Q: What does GGA-PBEsol give for PdCoFe4 in P4/mmm?
A: The net spin moment is 2.11 μ_B/atom.

Q: What does r²SCAN give for rock-salt LaP in Fm-3m (remark: without LO-TO splitting)?
A: The maximum zone-center phonon frequency (no LO-TO splitting) is 158 cm-1.